WIr2Al (P4/mmm), (110) surface, 6.0 Å film | HSE06 (remark: doubtful: it includes the strain energy of another functional's geometry) | surface energy σ: 3.3 J/m^2
(100)-oriented Ti2ZnAl3 surface (No. 65), thickness t = 5.8 Å | LDA (remark: doubtful: it includes the strain energy of another functional's geometry) | surface energy σ: 2.2 J/m^2
(110)-oriented NbW3 surface (No. 225), thickness t = 9.0 Å | WC (remark: doubtful: it includes the strain energy of another functional's geometry) | surface energy σ: 3.4 J/m^2
(001)-oriented Hf2TiNi2 surface (No. 71), thickness t = 4.2 Å | PET-OMat-S (machine-learned potential) | surface energy σ: 1.9 J/m^2